| crystal | method | Ru-F distance in the transition state (breaking bond) [Å] | magnitude of the transition state's imaginary frequency (rigid slab) [cm-1] | net Bader charge on the adsorbate in the transition state [e] | zero-point correction to the forward barrier [eV] |
|---|---|---|---|---|---|
| *RuF₅ → *RuF₄ + *F over Ru(0001) | rev-vdW-DF2 | 2.68 | 129 | -1.57 | -0.03 |